Simulation summary

Calculations on the (001) surface plane of bcc elemental iron [Im-3m] (8.5 Å slab) with GGA-PBE yield a surface energy per unit area of 2.58 J m-2. When Fe (bcc, Im-3m) is measured, the mean surface energy is 2.1 J/m².

Calculations on the (100) surface plane of C1 O2 Ti2 [I-4m2] (6.5 Å slab) with DFT-LDA (remark: doubtful: it includes the strain energy of another functional's geometry) yield a surface energy per unit area of 0.18 J m-2.